hybrid DFT (HSE06) predicts that ScPtNiGa [P63mc, #186] (remark: doubtful: it includes the strain energy of another functional's geometry) has a formation energy of -0.93 eV/atom.
DFT-PBEsol predicts that V5CoPb2 [P-4m2] has a formation energy of 0.22 eV/atom.
SCAN+rVV10 gives Ir3CuZn4 [Cmcm, #63] (remark: doubtful: it includes the strain energy of another functional's geometry) a formation energy of -0.15 eV/atom.
DFT (r2SCAN) gives LaIrPd [Imma, #74] a formation energy of -0.76 eV/atom.